First-principles data

[DD-PBE0 on HSE06 geometries] HfZrO4 in Pc, La-on-Hf substitution neighboring a Mg-on-Hf substitution, polar orthorhombic phase, Hf and Zr in alternate (001) planes, charge 0, spin 1/2, about C1 symmetry, nucleus: Mg with 6 O at 2.00 to 2.27 Å, part of the defect, 3.09 Å from the atom with the most spin (remark: a lower, rearranged state exists; the isotropic part lacks core polarization): ²⁵Mg Fermi contact term a_iso = 0.28 MHz, anisotropic ²⁵Mg hyperfine coupling constant b (A∥ = a + 2b) = -0.12 MHz
[DD-PBE0 on HSE06 geometries] theta-Al2O3 in C2/m, F-on-O substitution neighboring a Mg-on-Al substitution, charge -1, spin 1/2, on the O site with 3 Al at a mean 1.83 Å and the Al site with 6 O at a mean 1.93 Å, about C1 symmetry, nucleus: Mg with 5 O at 1.97 to 2.16 Å and 1 F at 2.14 Å, part of the defect, 3.23 Å from the atom with the most spin (remark: this charge is never the stable one; the isotropic part lacks core polarization): ²⁵Mg Fermi contact term a_iso = -3.10 MHz, anisotropic ²⁵Mg hyperfine coupling constant b (A∥ = a + 2b) = -0.45 MHz
[r2SCAN on HSE06 geometries] rock-salt MgO, B-on-Mg substitution neighboring a F-on-O substitution, charge -1, spin 1/2, about Cs symmetry, nucleus: Mg with 5 O at 2.02 to 2.42 Å and 1 B at 2.25 Å, 2.25 Å from the atom with the most spin (remark: the isotropic part lacks core polarization): ²⁵Mg Fermi contact term a_iso = -48.0 MHz, anisotropic ²⁵Mg hyperfine coupling constant b (A∥ = a + 2b) = -2.49 MHz
[r2SCAN on HSE06 geometries] ferroelectric orthorhombic HfO2, Mg-on-Hf substitution neighboring a Sc-on-Hf substitution, charge 0, spin 1/2, about C1 symmetry, nucleus: Mg with 7 O at 1.98 to 2.43 Å, part of the defect, 2.43 Å from the atom with the most spin (remark: a lower, rearranged state exists; the electron may be partly the host's own; the isotropic part lacks core polarization): ²⁵Mg Fermi contact term a_iso = 0.91 MHz, anisotropic ²⁵Mg hyperfine coupling constant b (A∥ = a + 2b) = -0.21 MHz
[r2SCAN on HSE06 geometries] wurtzite AlN, Mg-on-Al substitution neighboring a Si-on-Al substitution, charge +1, spin 1/2, about C1 symmetry, nucleus: Mg with 4 N at 1.98 to 2.24 Å, part of the defect, 2.24 Å from the atom with the most spin (remark: the isotropic part lacks core polarization): ²⁵Mg Fermi contact term a_iso = 6.70 MHz, anisotropic ²⁵Mg hyperfine coupling constant b (A∥ = a + 2b) = -1.54 MHz
[DD-PBE0 on HSE06 geometries] h-BN, Mg-on-B substitution neighboring a N-on-B antisite defect, at the measured lattice, charge +2, spin 1/2, about C1 symmetry, nucleus: Mg with 4 N at 1.94 to 2.11 Å, part of the defect, 1.97 Å from the atom with the most spin (remark: the isotropic part lacks core polarization): ²⁵Mg Fermi contact term a_iso = 7.55 MHz, anisotropic ²⁵Mg hyperfine coupling constant b (A∥ = a + 2b) = -0.65 MHz